First-principles data

At the r²SCAN+rVV10 level, ZrHf2SeS5 (space group Cm) shows a unit-cell parameter a of 6.338 Å, a b of 10.98 Å, a lattice constant c of 5.949 Å, a crystal density of 5.513 g/cm^3, an average distance from each atom to its closest neighbor of 2.551 Å and a conventional-cell β of 90.06 °.

At the HSE06 level, Mo3Au5 (space group Pmm2) shows an E_form of 0.2 eV atom⁻¹.

According to HSE06, Hf2PdNiSi4 (space group Pm) has a mean density of states in a window of roughly ±0.2 eV centred on EF of 0.366 states/eV per atom.

According to PET-OMat-S (machine-learned potential), Ni6Ag2Sn4BiSb (space group P1) has a lowest zone-center optical phonon frequency (negative if imaginary) of 61.20 cm-1.

At the MACE-MPA-0 (machine-learned potential) level, Mg2Nb2O7 (space group C2/m) shows an E_form of -2.8 eV atom⁻¹.

At the PBEsol level, Cd3MnTe4 (space group R3m) shows an electron effective mass of 0.05 m_0.

At the PBEsol level, Ni5Cu3In4 (space group P3m1) shows an E_form of 0.0 eV atom⁻¹.

According to LDA, Co2NiGa (space group P4/mmm) (remark: without LO-TO splitting) has an ω_max(Γ) of 297 cm-1.

According to rev-vdW-DF2, HfZrTi2Te8 (space group P2/m) (uniaxial strain ∥ [100]: -2.25%) has a cell volume per atom of 28 Å³/atom.

According to HSE06, La2Pd2Sn (space group P4/mbm) (with the lattice vectors of U2Pd2Sn) has a mean density of states in a window of roughly ±0.2 eV centred on EF of 0.459 states/eV per atom.

According to DSH, C2As2F12N2Te4 (space group P21/c) (at 2 GPa) has a calculated band-gap energy of 3.0 eV.

At the HSE06 level, InAl6P7 (space group R3m) shows a cell volume per atom of 21 Å³/atom.